Computed values

| Crystal | Symmetry | System | Functional | Remark | Minimum hopping barrier among orientations at ε_biaxial = +2% in the (001) plane [eV] | Diffusion barrier for the most favourable orientation under uniaxial [110] loading, strain +1% [eV] |
|---|---|---|---|---|---|---|
| zinc-blende SiGe | F-43m | Au migration by the interstitial mechanism, an ordered alloy, path: the lowest for long-range travel, charge -1 | r2SCAN | a rival form or path lies close; it may have changed its form; not checked against measurements | 0.650 | 0.644 |